Calculated properties

At the HSE06 ΔSCF on r2SCAN+rVV10 geometries level, a C atom (in C12H30HfN3; bonded to 2 H, N and C; one of 6 alike) of the adsorbed product of the step Si-H* + Hf(NEt2)4 → Si-Hf(NEt2)3* + HNEt2 on Si(100)-(2×1) with the dangling bond of every dimer atom saturated by one H (coverage 0.85 per nm²) (remark: not checked against measurements; the product may have lower forms) shows a core-level C 1s binding-energy shift (relative to C bonded to 2 H, N and C in gaseous Hf(NEt2)4) of 0.13 eV.

At the PBEsol ΔSCF on r2SCAN+rVV10 geometries level, a C atom (bonded to 3 H and C; 1.8 Å above the adsorbate-free surface's top heavy atom) of intact adsorbed GaEt3 on clean (-111) face of HfO2 in the monoclinic phase (coverage 0.76 per nm²) (remark: not checked against measurements) shows a BE(C 1s) − BE(C 1s of C bonded to 3 H and C in gaseous GaEt3) of -0.65 eV.

At the r2SCAN ΔSCF on r2SCAN+rVV10 geometries level, a C atom (in C5H5Ru; bonded to H, 2 C and Ru; one of 5 alike) of the adsorbed product of the step O-H* + RuCp2 → O-Ru(C5H5)* + CpH on OH-terminated α-cristobalite SiO2(101) bearing 4.9 single Si–OH groups per square nanometer (coverage 0.61 per nm²) (remark: not checked against measurements; the product may have lower forms) shows a core-level C 1s binding-energy shift (relative to C bonded to H, 2 C and Ru in gaseous RuCp2) of 0.54 eV, an initial-state part of the C 1s shift (relative to C bonded to H, 2 C and Ru in gaseous RuCp2) of 0.93 eV and a final-state (screening) part of the C 1s shift (relative to C bonded to H, 2 C and Ru in gaseous RuCp2) of -0.39 eV.

According to RPBE ΔSCF on r2SCAN+rVV10 geometries, a C atom (bonded to 3 H and Si; one of 3 alike) of intact adsorbed SiMe3(NEt2) on clean (110) surface of molybdenum (coverage 0.89 per nm²) (remark: not checked against measurements) has a core-level C 1s binding-energy shift (relative to C bonded to 3 H and Si in gaseous SiMe3(NEt2), after adding the adsorbate-free surface's work function) of -0.81 eV.

At the RPBE ΔSCF on r2SCAN+rVV10 geometries level, a C atom (bonded to H, O and 2 C) of intact adsorbed iPrOH on bare RuAl (110) substrate (coverage 1.00 per nm²) (remark: not checked against measurements) shows a core-level C 1s binding-energy shift (relative to C bonded to H, O and 2 C in gaseous iPrOH, after adding the adsorbate-free surface's work function) of -0.85 eV.

According to HSE06 ΔSCF, a C atom (bonded to 1 H at 1.09 Å and 3 C at 1.63 to 1.65 Å; 1.5 Å from the defect's centre; 0.9 Å into the 4H-SiC from the interface at the Si face (0001) of 4H-SiC) at a regular C-C bond with added H (charge +1; 0.2 Å into the 4H-SiC from the interface at the Si face (0001) of 4H-SiC) in a stack of SiO2 on the polar faces of 4H-SiC (model 4) (remark: atoms' shifts narrowly missed their lab check; one small model of the interface; the passivant doesn't stay bonded at the defect) has a C 1s binding energy shift with respect to the same atom without the defect of 0.54 eV.

According to RPBE ΔSCF on r2SCAN+rVV10 geometries, a C atom (in C12H10Mo; bonded to H and 2 C, and to 2 Ru of the surface) of reacted Mo(C6H6)2 (split into C12H10Mo (on Ru) and 2 × H (on Ru)) on clean (0001) surface of ruthenium (coverage 0.99 per nm²) (remark: not checked against measurements; other products may be lower) has a core-level C 1s binding-energy shift (relative to C bonded to H, 2 C and Mo in gaseous Mo(C6H6)2, after adding the adsorbate-free surface's work function) of -0.26 eV.

At the r2SCAN ΔSCF on r2SCAN+rVV10 geometries level, a C atom (in CHF2; bonded to H and 2 F, and to Si of the surface) of reacted CF2 (turned into CHF2 (with H from the slab, on Si)) on (0001)-oriented 4H-SiC with all top-layer Si atoms capped 1:1 by H (coverage 1.02 per nm²) (remark: not checked against measurements; other products may be lower) shows a C 1s BE shift from C with 2 bonded F neighbors in CF2 vapor of -4.76 eV, an initial-state component of the C 1s binding energy shift with respect to C coordinated by 2 F atoms in gaseous CF2 of -1.41 eV and a final-state effect on the C 1s core-electron binding energy shift from C bonded to 2 F in gaseous CF2 of -3.35 eV.

According to r2SCAN ΔSCF on r2SCAN+rVV10 geometries, a C atom (bonded to 3 H and C) of intact adsorbed Pt(MeCp)Me3 on clean α-Al2O3(0001) slab (coverage 0.73 per nm²) (remark: not checked against measurements) has a core-level C 1s binding-energy shift (relative to C bonded to 3 H and C in gaseous Pt(MeCp)Me3) of -0.67 eV, an initial-state part of the C 1s shift (relative to C bonded to 3 H and C in gaseous Pt(MeCp)Me3) of 0.22 eV and a final-state (screening) part of the C 1s shift (relative to C bonded to 3 H and C in gaseous Pt(MeCp)Me3) of -0.89 eV.